First-principles data

RbYCuSe3 (P21/m) was studied in r²SCAN+rVV10, where its hyperbolic bandwidth equals 0.12 eV and its average interband contribution to Im(ε) in the 800–2500 nm range equals 2.9.

YAu6Zn6 (Immm) was studied in r2SCAN, where its unscreened plasma frequency equals 4.90 eV, its rms band velocity at the Fermi level equals 7.16 ×10⁵ m/s, its ρ0λ product equals 16.0 ×10⁻¹⁶ Ω m², its smallest principal plasma frequency equals 4.53 eV, its largest intraband plasma frequency equals 5.47 eV and its ρ × λ (best axis) equals 13.8 ×10⁻¹⁶ Ω m².